Computed values

According to rev-vdW-DF2, an ordered monolayer of the phosphonic acid C10H6F17O3P (R-PO(OH)2 → RPO3H* + ½ H2, R = 1H,1H,2H,2H-perfluorodecyl) on clean Ir(111) (molecular coverage 3.14 nm⁻², 2 per periodic cell) (remark: this kind of calculation missed its lab check; such tilts were far too large) has an average tail tilt angle from the surface normal of 45 °.
At the rev-vdW-DF2 level, an ordered monolayer of the amine C18H39N (R-NH2 → RNH2*, R = octadecyl) on bare rutile GeO2(110) (4.2 molecules per nm², 3 per cell) (remark: this kind of calculation missed its lab check; sensitive to the slab's thickness; such tilts were far too large; not every molecule is bonded to the surface) shows an average tail tilt angle from the surface normal of 42.3 °.
At the rev-vdW-DF2 level, an ordered monolayer of the alcohol C4H10O (R-OH → RO* + H*, R = butyl, H* on a surface anion) on adsorbate-free hexagonal-phase La2O3(0001) (molecular coverage 4.99 nm⁻², 2 per periodic cell) (remark: this kind of calculation missed its lab check; such tilts were far too large; includes a rearrangement of the surface) shows an average tail tilt angle from the surface normal of 12.5 °.
At the rev-vdW-DF2 level, an ordered monolayer of the amine C10H6F17N (R-NH2 → RNH2*, R = 1H,1H,2H,2H-perfluorodecyl) on clean RuAl(110) surface (molecular coverage 2.28 nm⁻², 2 per periodic cell) (remark: this kind of calculation missed its lab check; r2SCAN+rVV10's magnetism here may be an artefact; such tilts were far too large) shows an average tail tilt angle from the surface normal of 55.5 °.
At the rev-vdW-DF2 level, an ordered monolayer of the alcohol C4H10O (R-OH → RO* + H*, R = butyl, H* on a surface anion) on bare monoclinic ZrO2(001) (2.48 molecules per nm², 2 per cell) (remark: this kind of calculation missed its lab check; such tilts were far too large) shows an average tail tilt angle from the surface normal of 64.5 °.
At the rev-vdW-DF2 level, an ordered monolayer of the aminosilane C8H21NSi (O-H* + R-SiMe2(NMe2) → O-SiMe2R* + HNMe2, R = butyl) on hydroxylated wurtzite ZnO(0001), with 5.6 bridging OH per nm² (molecular coverage 2.22 nm⁻², 2 per periodic cell) (remark: this kind of calculation missed its lab check; the polar slab has an unscreened field; such tilts were far too large) shows an average tail tilt angle from the surface normal of 52.5 °.
At the rev-vdW-DF2 level, an ordered monolayer of the carboxylic acid C12H22O2 (R-COOH → RCOO* + ½ H2, R = undec-10-enyl) on clean Ta(110) (molecular coverage 3.72 nm⁻², 2 per periodic cell) (remark: this kind of calculation missed its lab check; such tilts were far too large; a carboxylate has bent over, and binds through its carbon too) shows an average tail tilt angle from the surface normal of 50.5 °.
According to rev-vdW-DF2, an ordered monolayer of the phosphonic acid C4H11O3P (R-PO(OH)2 → RPO3H* + H*, R = butyl, H* on a surface anion) on clean GaN(10-10) surface (molecular coverage 4.06 nm⁻², 2 per periodic cell) (remark: this kind of calculation missed its lab check; such tilts were far too large; protons moved, so the layer isn't quite the equation's product) has an average tail tilt angle from the surface normal of 33 °.
At the rev-vdW-DF2 level, an ordered monolayer of the sulfonic acid C8H18O3S (R-SO3H → RSO3* + H*, R = octyl, H* on a surface anion) on clean β-Ga2O3(010) (molecular coverage 2.91 nm⁻², 2 per periodic cell) (remark: this kind of calculation missed its lab check; such tilts were far too large) shows an average tail tilt angle from the surface normal of 58 °.
According to rev-vdW-DF2, an ordered monolayer of the carboxylic acid C9H18O2 (R-COOH → RCOO* + ½ H2, R = octyl) on clean Ni(111) (molecular coverage 5.5 nm⁻², 2 per periodic cell) (remark: this kind of calculation missed its lab check; such tilts were far too large) has an average tail tilt angle from the surface normal of 22.5 °.
According to rev-vdW-DF2, an ordered monolayer of the phosphonic acid C12H27O3P (R-PO(OH)2 → RPO3H* + ½ H2, R = dodecyl) on bare CoSi2(111), ending in a Si-Co-Si trilayer (3.28 molecules per nm², 2 per cell) (remark: this kind of calculation missed its lab check; such tilts were far too large) has an average tail tilt angle from the surface normal of 53.5 °.
According to rev-vdW-DF2, an ordered monolayer of the phosphonic acid C6H7O3P (R-PO(OH)2 → RPO3* + H2, R = phenyl) on bare Rh(111) (4.02 molecules per nm², 2 per cell) (remark: this kind of calculation missed its lab check; such tilts were far too large) has an average tail tilt angle from the surface normal of 1 °.